Computed values

polar orthorhombic (Pca21) HfO2 with Ho on 12.5% of the cation sites and compensating vacancies on 3.12% of the O sites, stress-free, one quasi-random Hf28Ho4O62 cell, uniform polarization reversal with oxygen crossing the cation planes, through Pbcm; PBEsol (remark: the same calculation in r2SCAN+rVV10 missed its lab check; real films switch at far lower fields); E$_{c}$ (intrinsic, max. path slope, forward): 23.9 MV/cm; theoretical intrinsic coercivity from the steepest slope of the polarization-reversal path, backward: 29.3 MV/cm
Ga-La co-doped wurtzite AlN with 4.17% Ga and 4.17% La on the cation sites, σ = 0, Al$_{44}$Ga$_{2}$La$_{2}$N$_{48}$ SQS (one configuration), homogeneous P reversal, wurtzite → h-BN-like → inverted wurtzite; PBEsol (remark: the same calculation in r2SCAN+rVV10 missed its lab check; real films switch at far lower fields); E$_{c}$ (intrinsic, max. path slope, forward): 29.2 MV/cm; theoretical intrinsic coercivity from the steepest slope of the polarization-reversal path, backward: 29.5 MV/cm
ferroelectric orthorhombic (Pca2_1) ZrO$_{2}$ with 1.56% uncompensated oxygen vacancies (per O site), Zr$_{32}$O$_{63}$ supercell of a (001) film at 0% biaxial strain, uniform switching path through the tetragonal structure; r2SCAN (remark: the same calculation in r2SCAN+rVV10 missed its lab check; real films switch at far lower fields); E$_{c}$ (intrinsic, max. path slope, forward): 10.2 MV/cm; theoretical intrinsic coercivity from the steepest slope of the polarization-reversal path, backward: 10.3 MV/cm
ZrO$_{2}$ in the polar orthorhombic Pca2_1 phase, (101) film, -2% biaxial strain, homogeneous switching via Pbcm with O crossing the cation planes; r2SCAN (remark: the same calculation in r2SCAN+rVV10 missed its lab check; real films switch at far lower fields); E$_{c}$ (intrinsic, max. path slope, forward): 13.0 MV/cm; theoretical intrinsic coercivity from the steepest slope of the polarization-reversal path, backward: 13.0 MV/cm
polar orthorhombic (Pca21) HfO2 with Gd on 6.25% of the cation sites and compensating vacancies on 1.56% of the O sites, (111) film at 0% biaxial strain, one quasi-random Hf30Gd2O63 cell, uniform polarization reversal with oxygen crossing the cation planes, through Pbcm; PBEsol (remark: the same calculation in r2SCAN+rVV10 missed its lab check; real films switch at far lower fields); E$_{c}$ (intrinsic, max. path slope, forward): 18.8 MV/cm; theoretical intrinsic coercivity from the steepest slope of the polarization-reversal path, backward: 18.5 MV/cm
Y/F co-substituted polar orthorhombic Hf$_{0.5}$Zr$_{0.5}$O$_{2}$, Y at 12.5% of the cation sublattice and F at 6.25% of the anion sublattice, 0 GPa, one Hf$_{14}$Zr$_{14}$Y$_{4}$O$_{60}$F$_{4}$ quasirandom supercell, spatially uniform +P to −P switching, tetragonal pathway; PBEsol (remark: the same calculation in r2SCAN+rVV10 missed its lab check; the tetragonal structure is distorted; real films switch at far lower fields); E$_{c}$ (intrinsic, max. path slope, forward): 10.7 MV/cm; theoretical intrinsic coercivity from the steepest slope of the polarization-reversal path, backward: 11.3 MV/cm
Al/H co-substituted polar orthorhombic Hf$_{0.5}$Zr$_{0.5}$O$_{2}$, Al at 6.25% of the cation sublattice and H at 3.12% of the anion sublattice, 0 GPa, one Hf$_{15}$Zr$_{15}$Al$_{2}$O$_{62}$H$_{2}$ quasirandom supercell, spatially uniform +P to −P switching, tetragonal pathway; PBEsol (remark: the same calculation in r2SCAN+rVV10 missed its lab check; real films switch at far lower fields); E$_{c}$ (intrinsic, max. path slope, forward): 8.9 MV/cm; theoretical intrinsic coercivity from the steepest slope of the polarization-reversal path, backward: 6.9 MV/cm
polar Pca2₁ phase of HfO$_{2}$ with 6.25 cat.% Y and 3.12 cat.% Mo, 0 GPa, one Hf$_{29}$Y$_{2}$MoO$_{64}$ quasirandom supercell, spatially uniform +P to −P switching, tetragonal pathway; r2SCAN (remark: the same calculation in r2SCAN+rVV10 missed its lab check; real films switch at far lower fields); E$_{c}$ (intrinsic, max. path slope, forward): 15.9 MV/cm; theoretical intrinsic coercivity from the steepest slope of the polarization-reversal path, backward: 12.4 MV/cm
polar orthorhombic (Pca21) Hf0.5Zr0.5O2 with Sn on 6.25% of the cation sites, (111) film at +2% biaxial strain, one quasi-random Hf15Zr15Sn2O64 cell, uniform polarization reversal with the polar and spacer layers swapping roles; PBEsol (remark: the same calculation in r2SCAN+rVV10 missed its lab check; another path to the same state is lower; real films switch at far lower fields); E$_{c}$ (intrinsic, max. path slope, forward): 12.0 MV/cm; theoretical intrinsic coercivity from the steepest slope of the polarization-reversal path, backward: 11.9 MV/cm
Be-Ti co-doped wurtzite GaN with 8.33% Be and 8.33% Ti on the cation sites, σ = 0, Ga$_{40}$Be$_{4}$Ti$_{4}$N$_{48}$ SQS (one configuration), homogeneous P reversal, wurtzite → h-BN-like → inverted wurtzite; LDA (remark: the same calculation in r2SCAN+rVV10 missed its lab check; real films switch at far lower fields); E$_{c}$ (intrinsic, max. path slope, forward): 31.1 MV/cm; theoretical intrinsic coercivity from the steepest slope of the polarization-reversal path, backward: 29.7 MV/cm
polar orthorhombic (Pca21) Hf0.75Zr0.25O2 with La on 6.25% of the cation sites and compensating vacancies on 1.56% of the O sites, stress-free, one quasi-random Hf23Zr7La2O63 cell, uniform polarization reversal with oxygen crossing the cation planes, through Pbcm; r²SCAN+rVV10 (remark: this method missed its lab check; real films switch at far lower fields); E$_{c}$ (intrinsic, max. path slope, forward): 17.2 MV/cm; theoretical intrinsic coercivity from the steepest slope of the polarization-reversal path, backward: 16.5 MV/cm
polar Pca2₁ phase of HfO$_{2}$ with 3.12 cat.% Sr and 6.25 cat.% Nb, 0 GPa, one Hf$_{29}$Nb$_{2}$SrO$_{64}$ quasirandom supercell, spatially uniform +P to −P switching, tetragonal pathway; r²SCAN+rVV10 (remark: this method missed its lab check; real films switch at far lower fields); E$_{c}$ (intrinsic, max. path slope, forward): 15.3 MV/cm; theoretical intrinsic coercivity from the steepest slope of the polarization-reversal path, backward: 15.1 MV/cm
polar orthorhombic ZrO$_{2}$ (space group 29) with cation-site Lu at 6.25% and compensating O vacancies on 1.56% of the O sublattice, Zr$_{30}$Lu$_{2}$O$_{63}$ SQS (one configuration), (001) film strained biaxially by 0%, collective polarization reversal, o-t-o path; PBEsol (remark: the same calculation in r2SCAN+rVV10 missed its lab check; real films switch at far lower fields); E$_{c}$ (intrinsic, max. path slope, forward): 8.0 MV/cm; theoretical intrinsic coercivity from the steepest slope of the polarization-reversal path, backward: 6.7 MV/cm
non-centrosymmetric orthorhombic Pca21 HfO$_{2}$ with S on 6.25% of the anion positions, Hf$_{32}$O$_{60}$S$_{4}$ cell at zero stress, coherent polarization reversal along the Pbcm pathway, O ions moving across the cation planes; r²SCAN+rVV10 (remark: this method missed its lab check; real films switch at far lower fields); E$_{c}$ (intrinsic, max. path slope, forward): 12.2 MV/cm; theoretical intrinsic coercivity from the steepest slope of the polarization-reversal path, backward: 12.2 MV/cm
polar orthorhombic Hf$_{0.75}$Zr$_{0.25}$O$_{2}$ (space group 29) with cation-site Ga at 6.25% and compensating O vacancies on 1.56% of the O sublattice, unstressed, one Hf$_{23}$Zr$_{7}$Ga$_{2}$O$_{63}$ SQS, uniform polarization inversion, SA-type oxygen displacement across the cation planes, Pbcm structure on the path; LDA (remark: the same calculation in r2SCAN+rVV10 missed its lab check; real films switch at far lower fields); E$_{c}$ (intrinsic, max. path slope, forward): 17.4 MV/cm; theoretical intrinsic coercivity from the steepest slope of the polarization-reversal path, backward: 16.7 MV/cm
Zn-Zr co-doped wurtzite AlN with 16.7% Zn and 16.7% Zr on the cation sites, biaxially strained (-3%) (0001) film, single Al$_{32}$Zn$_{8}$Zr$_{8}$N$_{48}$ SQS, coherent polarization reversal through the layered hexagonal phase; LDA (remark: the same calculation in r2SCAN+rVV10 missed its lab check; real films switch at far lower fields); E$_{c}$ (intrinsic, max. path slope, forward): 40.8 MV/cm; theoretical intrinsic coercivity from the steepest slope of the polarization-reversal path, backward: 39.7 MV/cm
polar orthorhombic (Pca21) HfO2 with Nd on 6.25% of the cation sites and compensating vacancies on 1.56% of the O sites, (001) film at 0% biaxial strain, one quasi-random Hf30Nd2O63 cell, uniform polarization reversal with oxygen crossing the cation planes, through Pbcm; PBEsol (remark: the same calculation in r2SCAN+rVV10 missed its lab check; real films switch at far lower fields); E$_{c}$ (intrinsic, max. path slope, forward): 18.1 MV/cm; theoretical intrinsic coercivity from the steepest slope of the polarization-reversal path, backward: 18.2 MV/cm
polar orthorhombic HfO$_{2}$ (space group 29) with cation-site La at 6.25% and compensating O vacancies on 1.56% of the O sublattice, (111) film, +1% biaxial strain, Hf$_{30}$La$_{2}$O$_{63}$ SQS cell, homogeneous polarization switching via Pbcm with O crossing the cation planes; LDA (remark: the same calculation in r2SCAN+rVV10 missed its lab check; real films switch at far lower fields); E$_{c}$ (intrinsic, max. path slope, forward): 20.4 MV/cm; theoretical intrinsic coercivity from the steepest slope of the polarization-reversal path, backward: 18.8 MV/cm
polar orthorhombic ZrO$_{2}$ (space group 29) with cation-site La at 6.25% and compensating O vacancies on 1.56% of the O sublattice, Zr$_{30}$La$_{2}$O$_{63}$ SQS (one configuration), (111) film strained biaxially by -2%, collective polarization reversal with role reversal of polar and spacer layers; r2SCAN (remark: the same calculation in r2SCAN+rVV10 missed its lab check; real films switch at far lower fields); E$_{c}$ (intrinsic, max. path slope, forward): 4.6 MV/cm; theoretical intrinsic coercivity from the steepest slope of the polarization-reversal path, backward: 2.0 MV/cm
Zn-Hf co-doped wurtzite Al$_{0.75}$Sc$_{0.25}$N with 2.08% Zn and 2.08% Hf on the cation sites, σ = 0, Al$_{34}$Sc$_{12}$HfZnN$_{48}$ SQS (one configuration), homogeneous P reversal, wurtzite → h-BN-like → inverted wurtzite; r²SCAN+rVV10 (remark: this method missed its lab check; real films switch at far lower fields); E$_{c}$ (intrinsic, max. path slope, forward): 16.6 MV/cm; theoretical intrinsic coercivity from the steepest slope of the polarization-reversal path, backward: 15.6 MV/cm
polar orthorhombic (Pca21) Hf0.25Zr0.75O2 with Sc on 6.25% of the cation sites and compensating vacancies on 1.56% of the O sites, stress-free, one quasi-random Zr23Hf7Sc2O63 cell, uniform polarization reversal with the polar and spacer layers swapping roles; r²SCAN+rVV10 (remark: this method missed its lab check; real films switch at far lower fields); E$_{c}$ (intrinsic, max. path slope, forward): 9.9 MV/cm; theoretical intrinsic coercivity from the steepest slope of the polarization-reversal path, backward: 9.0 MV/cm
polar orthorhombic (Pca21) Hf0.5Zr0.5O2 with Be on 3.12% of the cation sites and compensating vacancies on 1.56% of the O sites, (111) film at 0% biaxial strain, one quasi-random Zr16Hf15BeO63 cell, uniform polarization reversal through the tetragonal structure; r²SCAN+rVV10 (remark: this method missed its lab check; the tetragonal structure is distorted; real films switch at far lower fields); E$_{c}$ (intrinsic, max. path slope, forward): 12.9 MV/cm; theoretical intrinsic coercivity from the steepest slope of the polarization-reversal path, backward: 10.3 MV/cm
polar orthorhombic HfO$_{2}$ (space group 29) with cation-site Be at 3.12% and compensating O vacancies on 1.56% of the O sublattice, (111) film, -2% biaxial strain, Hf$_{31}$BeO$_{63}$ SQS cell, homogeneous polarization switching via Pbcm with O crossing the cation planes; LDA (remark: the same calculation in r2SCAN+rVV10 missed its lab check; real films switch at far lower fields); E$_{c}$ (intrinsic, max. path slope, forward): 22.4 MV/cm; theoretical intrinsic coercivity from the steepest slope of the polarization-reversal path, backward: 17.6 MV/cm
polar orthorhombic Hf$_{0.5}$Zr$_{0.5}$O$_{2}$ (space group 29) with cation-site Lu at 6.25% and compensating O vacancies on 1.56% of the O sublattice, (111) film, 0% biaxial strain, Hf$_{15}$Zr$_{15}$Lu$_{2}$O$_{63}$ SQS cell, homogeneous polarization switching via Pbcm with O crossing the cation planes; r²SCAN+rVV10 (remark: this method missed its lab check; real films switch at far lower fields); E$_{c}$ (intrinsic, max. path slope, forward): 18.1 MV/cm; theoretical intrinsic coercivity from the steepest slope of the polarization-reversal path, backward: 16.5 MV/cm
polar orthorhombic (Pca21) Hf0.5Zr0.5O2 with Sr on 3.12% of the cation sites and compensating vacancies on 1.56% of the O sites, (001) film at -1% biaxial strain, one quasi-random Zr16Hf15SrO63 cell, uniform polarization reversal through the tetragonal structure; PBEsol (remark: the same calculation in r2SCAN+rVV10 missed its lab check; real films switch at far lower fields); E$_{c}$ (intrinsic, max. path slope, forward): 10.3 MV/cm; theoretical intrinsic coercivity from the steepest slope of the polarization-reversal path, backward: 6.9 MV/cm
polar Pca2₁ phase of Hf$_{0.5}$Zr$_{0.5}$O$_{2}$ with 12.5 cat.% Al and 6.25 cat.% Mo, unstressed, one Hf$_{13}$Zr$_{13}$Al$_{4}$Mo$_{2}$O$_{64}$ SQS, uniform polarization inversion, SA-type oxygen displacement across the cation planes, Pbcm structure on the path; PBEsol (remark: the same calculation in r2SCAN+rVV10 missed its lab check; real films switch at far lower fields); E$_{c}$ (intrinsic, max. path slope, forward): 15.3 MV/cm; theoretical intrinsic coercivity from the steepest slope of the polarization-reversal path, backward: 15.8 MV/cm
anion-doped polar o-ZrO$_{2}$ with 3.12% of the anion sites occupied by N and 1.56% of the O sites vacant as charge compensation, (111) film, -2% biaxial strain, Zr$_{32}$O$_{61}$N$_{2}$ supercell, uniform switching with polar and spacer layers exchanging roles; LDA (remark: the same calculation in r2SCAN+rVV10 missed its lab check; real films switch at far lower fields); E$_{c}$ (intrinsic, max. path slope, forward): 12.9 MV/cm; theoretical intrinsic coercivity from the steepest slope of the polarization-reversal path, backward: 7.6 MV/cm
anion-doped polar o-Hf$_{0.5}$Zr$_{0.5}$O$_{2}$ with 3.12% of the anion sites occupied by N and 1.56% of the O sites vacant as charge compensation, (001) film, 0% biaxial strain, Hf$_{16}$Zr$_{16}$O$_{61}$N$_{2}$ SQS cell, homogeneous polarization switching via Pbcm with O crossing the cation planes; r²SCAN+rVV10 (remark: this method missed its lab check; real films switch at far lower fields); E$_{c}$ (intrinsic, max. path slope, forward): 17.7 MV/cm; theoretical intrinsic coercivity from the steepest slope of the polarization-reversal path, backward: 16.8 MV/cm
polar orthorhombic (Pca21) ZrO2 with Sn on 6.25% of the cation sites, (001) film at -2% biaxial strain, one quasi-random Zr30Sn2O64 cell, uniform polarization reversal with the polar and spacer layers swapping roles; r²SCAN+rVV10 (remark: this method missed its lab check; real films switch at far lower fields); E$_{c}$ (intrinsic, max. path slope, forward): 11.7 MV/cm; theoretical intrinsic coercivity from the steepest slope of the polarization-reversal path, backward: 11.7 MV/cm
polar orthorhombic ZrO$_{2}$ (space group 29) with cation-site Gd at 12.5% and compensating O vacancies on 3.12% of the O sublattice, Zr$_{28}$Gd$_{4}$O$_{62}$ SQS (one configuration), (001) film strained biaxially by +2%, collective polarization reversal with role reversal of polar and spacer layers; LDA (remark: the same calculation in r2SCAN+rVV10 missed its lab check; a more distorted form of the stress-free polar phase is lower; real films switch at far lower fields); E$_{c}$ (intrinsic, max. path slope, forward): 5.9 MV/cm; theoretical intrinsic coercivity from the steepest slope of the polarization-reversal path, backward: 4.9 MV/cm
ZnO (wurtzite), Cd content 25% of cation sites, biaxially strained (-3%) (0001) film, single Zn$_{36}$Cd$_{12}$O$_{48}$ SQS, coherent polarization reversal through the layered hexagonal phase; PBEsol (remark: the same calculation in r2SCAN+rVV10 missed its lab check; real films switch at far lower fields); E$_{c}$ (intrinsic, max. path slope, forward): 43.4 MV/cm; theoretical intrinsic coercivity from the steepest slope of the polarization-reversal path, backward: 41.0 MV/cm
polar orthorhombic HfO$_{2}$ (space group 29) with cation-site Mg at 6.25% and compensating O vacancies on 3.12% of the O sublattice, (111) film, 0% biaxial strain, Hf$_{30}$Mg$_{2}$O$_{62}$ SQS cell, homogeneous polarization switching via Pbcm with O crossing the cation planes; LDA (remark: the same calculation in r2SCAN+rVV10 missed its lab check; real films switch at far lower fields); E$_{c}$ (intrinsic, max. path slope, forward): 22.2 MV/cm; theoretical intrinsic coercivity from the steepest slope of the polarization-reversal path, backward: 18.4 MV/cm